DFT results

orthorhombic Cd$_3$CSe [Pmmm, #47] by PBE → density of states within about 0.2 eV of the Fermi level 0.114 states/eV per atom
trigonal PbGeSe$_3$ [P3m1, #156], biaxial ε$_∥$ = -1.5%, (0001) plane by r2SCAN+rVV10 (remark: doubtful: it relaxed to a cell whose proportions differ from the given one's by over 8%) → density of states within about 0.2 eV of the Fermi level 0.258 states/eV per atom, energy relative to the unstrained cell 2.757 meV/atom, mean in-plane stress, positive in tension -1.208 GPa